DFT results

crystal, space group, system, functional, result
BaPdSiGe2, Fmm2, -, HSE12+SOC, computed band-gap energy 0.0 eV
ordered CuHgScTe0.5S2.5, P1, -, GGA-PBEsol, mean atomic volume 23 Å³/atom
LiNbO2 (lithium niobite), P63/mmc, +3% uniaxial deformation along [11-20], HSE06 hybrid DFT, computed band-gap energy 2.1 eV
SnCGeSi5, Pmm2, -, HISS, computed band-gap energy 0.0 eV